First-principles data

Q: What does LAK on r²SCAN geometries give for an O atom (bonded to 4 Zn; 3.97 Å from the defect) at interstitial H (charge +1; as a hydroxyl; nearest metals Ga at 2.4 Å, Zn at 2.4 Å, Zn at 2.5 Å, Zn at 2.9 Å and Zn at 3.0 Å) in amorphous ternary oxide containing gallium and zinc in a mole ratio of 1 to 2 (remark: such values missed their lab check; a learned potential made the glass; includes a lasting rearrangement of the glass; the sign means little, as η is near 1)?
A: The quadrupole coupling C_Q of ¹⁷O is -2.28 MHz.

Q: What does HSE06 on r²SCAN geometries give for an O atom (bonded to 1 In, 1 Ga and 2 Zn; to 1 Ga and 3 Zn without the defect; 3.75 Å from the defect) at an O vacancy (charge +2; the missing O was bonded to 2 In and 1 Zn; nearest metals Zn at 2.1 Å, In at 2.4 Å, In at 2.8 Å, Zn at 3.1 Å and Zn at 3.1 Å) in a-In–Ga–Zn–O with cation ratio In:Ga:Zn = 2:1:3 (remark: such values missed their lab check; a learned potential made the glass; includes a lasting rearrangement of the glass)?
A: The quadrupole coupling C_Q of ¹⁷O is -1.02 MHz.

Task: estimate the r²SCAN with semicore states result for an O atom (bonded to 2 In and 1 Zn at 1.97 to 2.04 Å) in amorphous ternary oxide containing indium and zinc in a mole ratio of 2 to 1 (defect-free, quenched sample 3) (remark: such values missed their lab check; a learned potential made the glass).
Answer: quadrupole coupling C_Q of ¹⁷O -2.57 MHz

Task: estimate the DFT (r2SCAN) result for an O atom (bonded to 2 In and 2 Zn; 3.54 Å from the defect) at interstitial H (charge -1; as a hydroxyl; nearest metals Zn at 2.3 Å, Zn at 2.5 Å, In at 2.6 Å, In at 2.6 Å and In at 2.8 Å) in amorphous ternary oxide containing indium and zinc in a mole ratio of 1 to 2 (remark: such values missed their lab check; a learned potential made the glass; it may ionize in a larger cell; metals trap two of the electrons, and in HSE06 such forms are almost never as stable as charge +1; includes a lasting rearrangement of the glass).
Answer: quadrupole coupling C_Q of ¹⁷O 3.19 MHz and field-gradient asymmetry η 0.51

Task: estimate the r²SCAN with semicore states result for an O atom (bonded to 1 Ga and 2 Zn at 1.85 to 1.98 Å) in amorphous ternary oxide containing gallium and zinc in a mole ratio of 1 to 5 (defect-free, quenched sample 6) (remark: such values missed their lab check; a learned potential made the glass).
Answer: quadrupole coupling C_Q of ¹⁷O 4.14 MHz

Task: estimate the LAK on r²SCAN geometries result for an O atom (bonded to 2 Ga and 1 Zn; 2.90 Å from the defect) at an O vacancy with one H 3.6 Å away (charge -1; as H on metal; the missing O was bonded to 2 In and 1 Zn; the metals nearest to the vacant site are Zn at 1.4 Å, Ga at 1.5 Å, In at 2.4 Å, Zn at 2.9 Å and Zn at 3.5 Å) in amorphous InGaZnO4 generated with a cooling rate of 3 K/ps (remark: such values missed their lab check; a learned potential made the glass; metals trap two of the electrons, and in HSE06 such forms are almost never as stable as charge +1).
Answer: quadrupole coupling C_Q of ¹⁷O 3.64 MHz

Q: What does HSE06 on r²SCAN geometries give for an O atom (bonded to 3 Ga; 3.88 Å from the defect) at an O vacancy (charge 0; the missing O was bonded to 3 Ga; nearest metals Ga at 1.7 Å, Ga at 2.2 Å, Ga at 2.2 Å, Ga at 3.4 Å and Ga at 3.5 Å) in amorphous In-Ga oxide (In:Ga = 1:5) (remark: such values missed their lab check; a learned potential made the glass; includes a lasting rearrangement of the glass)?
A: The quadrupole coupling C_Q of ¹⁷O is 5.91 MHz.

Q: What does HSE06 on r²SCAN geometries give for an O atom (neighbours Ga at 1.89 Å (which has 4 O), Ga at 1.97 Å (4 O), In at 2.20 Å (5 O); 1.97 Å from the defect) at an O vacancy (charge +2; the missing O was bonded to 1 In and 2 Ga; nearest metals Ga at 2.0 Å, In at 2.0 Å, Ga at 3.0 Å, Ga at 3.1 Å and Ga at 3.5 Å) in amorphous In-Ga-Zn oxide (In:Ga:Zn = 2:3:1) (remark: such values missed their lab check; a learned potential made the glass; the sign means little, as η is near 1)?
A: The quadrupole coupling C_Q of ¹⁷O is 6.23 MHz and the field-gradient asymmetry η is 0.84.

Task: estimate the HSE06 on r²SCAN geometries result for an O atom (bonded to 3 Ga; 3.62 Å from the defect) at interstitial H (charge -1; as a hydroxyl; nearest metals Ga at 2.5 Å, Ga at 2.5 Å, Ga at 2.5 Å, Zn at 2.6 Å and Ga at 3.2 Å) in amorphous ternary oxide containing gallium and zinc in a mole ratio of 5 to 1 (remark: such values missed their lab check; a learned potential made the glass; metals trap two of the electrons).
Answer: quadrupole coupling C_Q of ¹⁷O 6.36 MHz

Task: estimate the LAK on r²SCAN geometries result for an O atom (bonded to 3 In and 1 Ga at 1.93 to 2.26 Å) in amorphous ternary oxide containing indium and gallium in a mole ratio of 2 to 1 (defect-free, quenched sample 3) (remark: such values missed their lab check; a learned potential made the glass).
Answer: quadrupole coupling C_Q of ¹⁷O 2.75 MHz

Task: estimate the LAK on r²SCAN geometries result for an O atom (bonded to 3 In at 2.05 to 2.22 Å) in a-In–Ga–Zn–O with cation ratio In:Ga:Zn = 4:1:1 (defect-free, quenched sample 7) (remark: such values missed their lab check; a learned potential made the glass).
Answer: quadrupole coupling C_Q of ¹⁷O 5.30 MHz

Q: What does HSE06 on r²SCAN geometries give for an O atom (bonded to 2 In and 2 Ga; 3.42 Å from the defect) at interstitial H (charge -1; as a hydroxyl; nearest metals Ga at 2.3 Å, Ga at 2.5 Å, In at 2.5 Å, Ga at 2.9 Å and In at 3.0 Å) in amorphous In-Ga oxide (In:Ga = 1:2) (remark: such values missed their lab check; a learned potential made the glass; metals trap two of the electrons, and in HSE06 such forms are almost never as stable as charge +1; includes a lasting rearrangement of the glass)?
A: The quadrupole coupling C_Q of ¹⁷O is 1.67 MHz.

Task: estimate the LAK on r²SCAN geometries result for an O atom (bonded to 2 In and 1 Ga; 3.66 Å from the defect) at an O vacancy (charge +2; the missing O was bonded to 1 In and 3 Ga; nearest metals Ga at 2.2 Å, Ga at 2.3 Å, Ga at 2.3 Å, In at 2.7 Å and Ga at 3.0 Å) in amorphous ternary oxide containing indium and gallium in a mole ratio of 1 to 1 (remark: such values missed their lab check; a learned potential made the glass).
Answer: quadrupole coupling C_Q of ¹⁷O 4.60 MHz

Q: What does LAK on r²SCAN geometries give for an O atom (bonded to 3 In and 1 Ga at 2.07 to 2.21 Å) in amorphous ternary oxide containing indium and gallium in a mole ratio of 3 to 1 (defect-free, quenched sample 7) (remark: such values missed their lab check; a learned potential made the glass)?
A: The quadrupole coupling C_Q of ¹⁷O is 2.16 MHz.

Task: estimate the HSE06 on r²SCAN geometries result for an O atom (bonded to 1 In and 2 Ga; 3.63 Å from the defect) at an O vacancy holding one H (charge -1; as H on metal; the missing O was bonded to 1 In and 3 Ga; nearest metals Ga at 1.8 Å, Ga at 2.0 Å, In at 2.5 Å, Ga at 2.5 Å and Ga at 3.1 Å) in a-In–Ga–Zn–O with cation ratio In:Ga:Zn = 1:4:1 (remark: such values missed their lab check; a learned potential made the glass; metals trap two of the electrons, and in HSE06 such forms are almost never as stable as charge +1).
Answer: quadrupole coupling C_Q of ¹⁷O -5.95 MHz

Q: What does DFT (r2SCAN) give for an O atom (bonded to 4 Zn; 3.99 Å from the defect) at interstitial H (charge +1; as a hydroxyl; nearest metals Zn at 2.4 Å, Zn at 2.4 Å, Zn at 2.6 Å, Ga at 2.8 Å and Zn at 2.8 Å) in a-In–Ga–Zn–O with cation ratio In:Ga:Zn = 1:3:6 (remark: such values missed their lab check; a learned potential made the glass; includes a lasting rearrangement of the glass)?
A: The quadrupole coupling C_Q of ¹⁷O is -2.40 MHz and the field-gradient asymmetry η is 0.58.

Q: What does DFT (r2SCAN) give for an O atom (bonded to 2 Ga and 1 Zn; 3.19 Å from the defect) at interstitial H (charge -1; as H on metal; nearest metals Ga at 1.6 Å, Ga at 3.3 Å, Ga at 3.4 Å, Ga at 3.5 Å and Ga at 3.5 Å) in amorphous Ga-Zn oxide (Ga:Zn = 2:1) (remark: such values missed their lab check; a learned potential made the glass; usually not the lowest form at this charge; the sign means little, as η is near 1)?
A: The quadrupole coupling C_Q of ¹⁷O is 4.86 MHz and the field-gradient asymmetry η is 0.95.

Task: estimate the LAK on r²SCAN geometries result for an O atom (bonded to 2 Ga and 1 Zn; 2.81 Å from the defect) at interstitial H (charge -1; as H on metal; nearest metals Zn at 1.6 Å, Zn at 1.8 Å, Ga at 3.1 Å, Ga at 3.2 Å and Zn at 3.3 Å) in amorphous ternary oxide containing gallium and zinc in a mole ratio of 1 to 1 (remark: such values missed their lab check; a learned potential made the glass; usually not the lowest form at this charge).
Answer: quadrupole coupling C_Q of ¹⁷O 5.52 MHz

Task: estimate the HSE06 on r²SCAN geometries result for an O atom (bonded to 3 Ga; 3.17 Å from the defect) at an O vacancy (charge 0; the missing O was bonded to 3 Ga; nearest metals Ga at 1.6 Å, Ga at 1.8 Å, Ga at 2.1 Å, Ga at 3.1 Å and Ga at 3.3 Å) in Ga2O3 with an amorphous structure (remark: such values missed their lab check; a learned potential made the glass; the sign means little, as η is near 1).
Answer: quadrupole coupling C_Q of ¹⁷O 4.92 MHz

Q: What does DFT (r2SCAN) give for an O atom (bonded to 3 In; 2.86 Å from the defect) at interstitial H (charge -1; as H on metal; nearest metals Ga at 1.8 Å, In at 1.9 Å, Zn at 3.0 Å, In at 3.4 Å and In at 3.4 Å) in a-In–Ga–Zn–O with cation ratio In:Ga:Zn = 3:1:1 (remark: such values missed their lab check; a learned potential made the glass; usually not the lowest form at this charge)?
A: The quadrupole coupling C_Q of ¹⁷O is 4.93 MHz and the field-gradient asymmetry η is 0.78.

Q: What does LAK on r²SCAN geometries give for an O atom (bonded to 1 In, 1 Ga and 1 Zn; 3.69 Å from the defect) at an O vacancy holding two H (charge 0; as two H on metals; the missing O was bonded to 1 In, 1 Ga and 1 Zn; nearest metals Ga at 1.8 Å, Zn at 1.9 Å, In at 2.2 Å, Ga at 3.2 Å and Ga at 3.5 Å) in a-In–Ga–Zn–O with cation ratio In:Ga:Zn = 3:2:1 (remark: such values missed their lab check; a learned potential made the glass)?
A: The quadrupole coupling C_Q of ¹⁷O is 4.49 MHz.

Task: estimate the DFT (r2SCAN) result for an O atom (bonded to 2 In, 1 Ga and 1 Zn; 3.87 Å from the defect) at an O vacancy with one H 2.1 Å away (charge -1; as H on metal; the missing O was bonded to 2 In and 1 Ga; the metals nearest to the vacant site are Ga at 1.5 Å, In at 1.7 Å, In at 2.3 Å, Ga at 3.8 Å and In at 3.9 Å) in a-In–Ga–Zn–O with cation ratio In:Ga:Zn = 2:1:1 (remark: such values missed their lab check; a learned potential made the glass; metals trap two of the electrons, and in HSE06 such forms are almost never as stable as charge +1).
Answer: quadrupole coupling C_Q of ¹⁷O 2.19 MHz and field-gradient asymmetry η 0.24

Task: estimate the LAK on r²SCAN geometries result for an O atom (bonded to 4 Zn; 3.33 Å from the defect) at an O vacancy holding one H (charge -1; as H on metal; the missing O was bonded to 3 In and 1 Zn; nearest metals Zn at 1.8 Å, In at 1.9 Å, Zn at 2.0 Å, In at 2.8 Å and In at 3.7 Å) in amorphous ternary oxide containing indium and zinc in a mole ratio of 1 to 3 (remark: such values missed their lab check; a learned potential made the glass; it may ionize in a larger cell; metals trap two of the electrons, and in HSE06 such forms are almost never as stable as charge +1; includes a lasting rearrangement of the glass).
Answer: quadrupole coupling C_Q of ¹⁷O -2.06 MHz